PET-MAD-S 1.6 (machine-learned potential) predicts that As at the Bi position in Bi2 K4 Zn1 (space group #20) (1-in-8 replacement) has a ΔE_sub of -0.27 eV.
DFT-HSE06 gives Sn at the Zn position (next to 4 Mg and 8 Pt) in ordered Mg0.25Zn0.75Pt (space group #139) (1-in-15 replacement) a ΔE_sub of 0.20 eV.
BEEF-vdW predicts that Br at the S position (site 1 of 3) in Hf1 S6 Sn2 (space group #164) (1-in-24 replacement) has a ΔE_sub of 0.04 eV.
DFT-HSE06 gives Al at the Fe position in Cs4 Fe1 O3 (space group #2) (1-in-4 replacement) a ΔE_sub of -1.69 eV.
DFT (LDA) predicts that Sr at the Hf position in dihafnium sulfide (space group #194) (1-in-16 replacement) (remark: doubtful: it includes the strain energy of another functional's geometry) has a ΔE_sub of 2.11 eV.
DFT-PBEsol predicts that Fe at the Ru position in Al2 La5 Ru3 (space group #199) (1-in-12 replacement) (remark: doubtful) has a ΔE_sub of 0.98 eV.
vdW-DF-cx predicts that P at the N position (site 1 of 2) in calcium silicon nitride (space group #33) (1-in-16 replacement) (remark: doubtful: it includes the strain energy of another functional's geometry) has a ΔE_sub of 2.55 eV.
r2SCAN+rVV10 predicts that Ca at the Sr position in Fe2 O1 Se2 Sr1 (space group #59) (1-in-4 replacement) (remark: not the ground state; doubtful: it includes the strain energy of another functional's geometry) has a ΔE_sub of 0.24 eV.
r2SCAN+rVV10 gives Ga at the Zn position (site 1 of 2) in O4 Sn3 Zn1 (space group #38) (1-in-4 replacement) a ΔE_sub of 0.07 eV.
optPBE-vdW predicts that Zn at the Mo position in A15 Mo3Ge (1-in-24 replacement) has a ΔE_sub of 1.51 eV.
optB86b-vdW gives Br at the P position in chalcopyrite-type zinc silicon phosphide (1-in-16 replacement) (remark: doubtful: it includes the strain energy of another functional's geometry) a ΔE_sub of 1.69 eV.
r2SCAN+D3(BJ)+SOC gives Lu at the Nb position in Nb2AlC MAX phase (space group #194) (1-in-16 replacement) (remark: doubtful: it includes the strain energy of another functional's geometry) a ΔE_sub of 0.30 eV.
r2SCAN+SOC predicts that Sr at the Ca position in Au2 Ca1 Pd3 (space group #191) (1-in-6 replacement) (remark: doubtful: it includes the strain energy of another functional's geometry) has a ΔE_sub of -0.20 eV.
SCAN+rVV10 predicts that N at the Se position (site 1 of 2) in 4Hb-tantalum diselenide (1-in-24 replacement) (remark: doubtful: it includes the strain energy of another functional's geometry) has a ΔE_sub of -0.05 eV.
DFT-PBEsol gives Hf at the Cu position in delafossite YCuO2 (space group #166) (1-in-7 replacement) (remark: doubtful: two programs disagree under PBEsol) a ΔE_sub of -0.71 eV.
PET-OMat-S (machine-learned potential) predicts that N substituting for C in Ti2TlC (space group P63/mmc) (1 in 8) has a ΔE_sub of -1.71 eV.
DFT-r2SCAN gives S substituting for Te (3-fold site) in AgTe3I (space group Pmna) (1 in 24) a ΔE_sub of 0.12 eV.
MACE-MPA-0+D3(BJ) (machine-learned potential) gives C at the N position (site 6 of 8) in N2 Sc1 Y1 (space group #25) (1-in-16 replacement) a ΔE_sub of 3.77 eV.
DFT-r2SCAN gives Au at the Cd position (site 1 of 4) in Cd4 S5 Se1 Zn2 (space group #156) (1-in-12 replacement) a ΔE_sub of 2.13 eV.
r2SCAN+SOC predicts that Zn at the Ga position (site 2 of 3) in Ga4 Ir1 La2 Pt3 (space group #21) (1-in-12 replacement) has a ΔE_sub of 0.48 eV.
DFT-PBEsol predicts that Se at the N position in Au1 Mg3 N1 (space group #221) (1-in-8 replacement) (remark: doubtful) has a ΔE_sub of 2.31 eV.
DFT-PBEsol predicts that Ag substituting for Ir in IrN2 (space group P21/c) (1 in 16) has a ΔE_sub of 3.05 eV.
PET-OMat-S (machine-learned potential) gives P at the Te position in Bi1 La2 Te1 (space group #166) (1-in-7 replacement) a ΔE_sub of 0.07 eV.
r2SCAN+D3(BJ) predicts that Al at the Ti position in Ag2 Cu2 S4 Ti1 (space group #121) (1-in-4 replacement) has a ΔE_sub of 2.64 eV.